[DFT (LDA)] BrClK₂O₆ (space group R3m, rhombohedral), +2.4% strain applied along the [11̄00] axis: computed direct gap E_g,dir = 4.200 eV
[DFT-PBE] AlGa₃O₆ (space group Cm, monoclinic), under an applied pressure of 2.5 GPa: unit cell dimension a = 12.23 Å, length of lattice vector b = 3.026 Å, c-axis length = 5.814 Å, mass density = 5.285 g cm⁻³, mean NN distance = 1.870 Å, minimum first-shell distance around Ga = 1.847 Å
[DFT-PBE] Na2GeO3 (space group Cmc21), +1.5% biaxial strain in the (001) plane: directionally averaged hole effective mass (harmonic mean) = 3.377 m_0, strain energy per atom = 1.922 meV/atom, mean in-plane stress σ_∥ (positive = tensile) = 1.535 GPa
[DFT-PBE] C₂GeSn₃ (space group I4̄m2, tetragonal), +0.75% strain applied along the [110] axis: strain energy per atom = 0.268 meV/atom, axial stress under uniaxial loading (tensile positive) = 0.741 GPa
[DFT-PBE] gold (space group I4/mmm, tetragonal) (remark: doubtful): K_0 = 140 GPa; vs experimental value: Au (fcc, Fm-3m): bulk modulus = 173 GPa (293 K, adiabatic, from elastic moduli)
[optB88-vdW] AuLiO (space group Fddd, orthorhombic) (remark: doubtful: it relaxed to a cell whose proportions differ from the given one's by over 8%): cell volume per atom = 13 A^3/atom
[PET-OMat-S (machine-learned potential)] antimony telluride, two-dimensional crystal: lowest zone-center optical phonon frequency (negative if imaginary) = 44.43 1/cm
[DFT-HSE06] 2H-tin disulfide, (0001) biaxial strain, ε_∥ = -3.6%, ε_⊥ = 0: computed E_gap = 2.1 eV; vs experimental value: unstrained SnS2 (P-3m1): band gap = 2.17 eV
[DFT-PBE] Br₃CsI₃RbSn (space group C2, monoclinic): directionally averaged hole effective mass (harmonic mean) = 1.035 m_0
[HSE03] AsBiCaMn (space group I4/mmm, tetragonal), (001) biaxial strain, ε_∥ = +4.5%, ε_⊥ = 0: maximum local spin moment = 4.217 μB
[DFT-PBE] BaWGe (space group P4/nmm), on the lattice of BaMnGe: mean NN distance = 2.911 Å, average of the 4 shortest interatomic distances from the W site = 2.684 Å
[rVV10] FeP₂S₆V (space group C2, monoclinic), (001) biaxial strain, ε_∥ = +2%, ε_⊥ = 0: magnetization M = 0.1 μ_B/atom